Calculations on C substituting for Si at the 90° Si-core basal Shockley partial in SiC [P6<sub>3</sub>mc] (4H polytype, Burgers vector 1/3⟨1-100⟩, line along ⟨11-20⟩, glide plane (0001), core structure: glide set, with the double-period reconstruction, one defect per 12.3 Å of line) with r²SCAN (remark: this method missed its lab check in Si) yield a binding energy to the dislocation (positive if they attract, charge 0) of 1.44 eV.